Simulation summary

InGa2Al3Sb6 (100) in C2, #5, 6.7 Å thick film by DFT (LDA) -> electron affinity 4.73 eV
alpha-caesium chloride (110) in Pm-3m, #221, 23.0 Å thick film by DFT-r2SCAN -> electron affinity 0.42 eV
Bi3SbTe6, atomically thin sheet by DFT-HSE06 -> electron affinity 4.41 eV
MoSeTe in Cm, #8, atomically thin sheet, 1 monolayer by DFT (LDA) (remark: doubtful) -> electron affinity 3.80 eV